clean Ru(0001), reaction [CH3O3S]* + Ru(tmm)(CO)3 → [CH3O3S]Ru(tmm)(CO)2* + CO (Ru(tmm)(CO)3 = tricarbonyl(trimethylenemethane)ruthenium) at a full inhibitor layer of methanesulfonic acid (bound by MeSO3H → CH3SO3* + ½ H2; 5.7 per nm²), surface cell area 1.57 nm² | r2SCAN+rVV10 (remark: not checked against measurements; a product has no bond to the surface, and might desorb) | reaction energy from the separated reactants to the adsorbed products: 0.36 eV | overall reaction energy, separated reactants to separated products: 0.48 eV
a-SiO₂ with an OH site density of 4.1 sites/nm², reaction O-H* + Ru(dmpd)2 → O-Ru(dmpd)* + Hdmpd (Ru(dmpd)2 = bis(2,4-dimethylpentadienyl)ruthenium) at a full inhibitor layer of acetic acid (bound by AcOH + OH* → C2H3O2* + H2O; 3.4 per nm²), less one molecule per cell,, surface cell area 1.45 nm² | ωB97M-V//r2SCAN+rVV10 (remark: not checked against measurements; one patch of a glass that a learned potential made; the separated products may be too high; the slab has a lower form) | overall reaction energy, separated reactants to separated products: 0.60 eV
step in which adsorbed MoF₂ and adsorbed H react to give adsorbed MoF and adsorbed HF on Mo(321) | optB88-vdW//rev-vdW-DF2 (remark: this method puts whole depositions too far uphill) | reaction energy with each species adsorbed separately: 1.55 eV
dimer-reconstructed Si(100)-(2×1) surface with each dimer atom capped by one Cl, etch step (*Ge)SiCl3 + Cl2(g) → *GeCl + SiCl4(g) (Cl2 breaking the last Si-Ge back bond; once the site has reacted with 2 Cl2; Ge in place of three of the site's Si neighbours), 1.18 nm² supercell | rev-vdW-DF2//r2SCAN+rVV10 (remark: not checked against measurements; includes the strain of a crowded layer) | overall reaction energy, separated reactants to separated products: -3.66 eV
clean Cu(111), reaction HfCl4 → HfCl3* + Cl* at a full inhibitor layer of butylamine (bound by BuNH2 → C4H10N* + ½ H2; 6.1 per nm²), surface cell area 1.48 nm² | rev-vdW-DF2//r2SCAN+rVV10 (remark: not checked against measurements; a product has no bond to the surface, and might desorb; includes a rearrangement of the surface; the inhibitors move aside, over an unknown barrier) | reaction energy from the separated reactants to the adsorbed products: -0.91 eV
the reaction CH3C(O)2CHC(CH3)O* → acac* + O* on Rh(111), acac: acetylacetonate | RPBE//rev-vdW-DF2 (remark: not checked against measurements) | reaction energy with each species adsorbed separately: -0.70 eV